DFT results

HSE06 gives Pdᵢ in zinc-blende gallium(III) arsenide (at the global minimum of its migration energy profile) (remark: a rival form or path lies close; the same calculation in r2SCAN missed its lab check) a V_rel (q = 0) of 14.6 Å³.
r²SCAN predicts that Si at the Σ13 (431) symmetric tilt grain boundary about [-111] in fcc Cu (one impurity atom per 0.98 nm²) (remark: not checked against measurements) has an E_seg^FS (substitutional site in bulk Cu → most stable site on either fracture surface, negative = bound) of -0.48 eV.
HSE06+D3(BJ)//r2SCAN+rVV10 gives Pd₁ on bare wurtzite ZnO(10-10) (unreacted with the surface) (remark: the same calculation in r2SCAN+rVV10 missed its lab check) an Eb = E_slab + E_atom − E_slab+atom of 1.76 eV.
r2SCAN-D4/SMD//B3LYP-D4 gives In-N bond breaking by HF₂⁻(aq) in InN modeled as an In(OH)₂(H₂O)-NHIn(OH)₂(H₂O) cluster (3 additional explicit waters, etchant concentration 1 mol/L, via initial coordination of the entering group to the metal) (remark: this method missed its lab check; includes the metal's uptake of water; the metal may hold too few waters; forms with a further bridge, which can be much lower, were left out) a relative Gibbs energy of the pre-reactive complex (25 °C, separated reactants as zero) of -61.8 kJ mol⁻¹, a Gibbs free energy change ΔG on going from the separated reactants to the second TS (In–F bond formation) at 25 °C of -51.3 kJ mol⁻¹ and a ΔG‡ for In-N bond cleavage via TS3 measured from the separated reactants at 25 °C of -20.1 kJ mol⁻¹.